First-principles data

When the aqueous [Cu(C6H4NO2)(H2O)4]⁺ ion (octahedral, doublet, ligand bound by 1 carboxyl O and 1 ring N; ligand, in any protonation state: picolinate) is calculated with ωB97M-V/SMD//B3LYP-D4 with no outer waters, the Wiberg bond index between Cu and the carboxyl O of the ligand is 0.23, the Wiberg index of the bond between copper and the ligand's endocyclic nitrogen is 0.24, the WBI_min(Cu–OH2) is 0.06 and the largest Cu–O(water) Wiberg bond index is 0.16.
We ran ωB97M-V/SMD//B3LYP-D4 with no outer waters on aqueous [Cu(C2O4)(OH)(H2O)2]⁻ (square pyramidal, doublet, ligand bound by 2 carboxyl O; ligand, in any protonation state: oxalate) and found that its Wiberg bond index between Cu and the carboxyl O of the ligand is 0.20, its Wiberg index for the copper–hydroxide bond is 0.31, its WBI_min(Cu–OH2) is 0.06 and its largest Cu–O(water) Wiberg bond index is 0.14.
When [Cu(C6H5O7)(OH)(H2O)]²⁻ in aqueous solution (distorted square pyramidal, doublet, ligand bound by 1 alcohol OH and 2 carboxyl O, protonated at coordinated alcohol O; ligand, in any protonation state: citrate) is calculated with ωB97M-V/SMD//B3LYP-D4 with no outer waters, the Wiberg bond index between Cu and the carboxyl O of the ligand is 0.20, the Wiberg bond order from Cu to the ligand's alcohol OH is 0.06, the Wiberg index for the copper–hydroxide bond is 0.32 and the Wiberg index of the copper–water bond is 0.14.